Calculated properties

formula	system	functional	remark	result
amorphous HfO2 on amorphous InGa3Zn2O8	In atom (bonded to 6 O at 2.09 to 2.38 Å; 2.3 Å from the defect's centre; 2.8 Å into the amorphous InGa3Zn2O8 from the interface) at interstitial H (charge +1; 0.9 Å into the amorphous InGa3Zn2O8 from the interface) in a stack	PBEsol ΔSCF on HSE06 geometries	atoms' shifts narrowly missed their lab check; one small model of the interface	In 3d BE shift vs. the same atom without the defect 0.41 eV; initial-state part of the defect-induced In 3d BE shift (same atom, with vs. without the defect) 0.42 eV; final-state relaxation contribution to the In 3d BE shift vs. the same atom with no defect -0.01 eV
gaseous SiEtCl2	name: dichloro(ethyl)silicon	G0W0@ωB97X-D3(BJ)//ωB97X-D3(BJ)	not checked against measurements	binding energy of occupied level 13 counted down from the HOMO, degenerate levels counted once 17.2 eV; binding energy of occupied level 14 counted down from the HOMO, degenerate levels counted once 21.0 eV; binding energy of occupied level 15 counted down from the HOMO, degenerate levels counted once 24.6 eV; binding energy of occupied level 16 counted down from the HOMO, degenerate levels counted once 25.1 eV; binding energy of occupied level 17 counted down from the HOMO, degenerate levels counted once 25.8 eV
short-circuited metal-ferroelectric-metal capacitor with (001)-oriented Pca21 Hf$_{0.5}$Zr$_{0.5}$O$_{2}$ and RuAl(110) electrodes	8-cation-plane ordered film, CsCl-type RuAl strained to the film lattice, abrupt single-domain model, cubic fluorite as the zero of polarization, 1/2 O added for every outermost cation at the top interface, P directed away from it	LDA on r2SCAN+rVV10 geometries	not checked against measurements; includes any change in the interface's reconstruction	uncorrected ΔE$_{ox}$ (stoichiometric → oxidised interface, vs. O$_{2}$ at 0 K) -3.79 eV per O added
near-interface Ge dangling bond (back bonds: 2 Ge, 1 O) in SiO$_{2}$ on Ge(001)	0.6 Å into the Ge from interface 1, total charge 0, reaction: Ge• + HCl → Ge-Cl + H	RPBE	one path at one site in one model; the released atom ends up bonded, not free; an end point may not be fully relaxed; may include a change elsewhere in the stack; the path dips below its start; not checked against measurements	reaction energy ΔE$_{r}$ (E$_{FS}$ − E$_{IS}$) 0.53 eV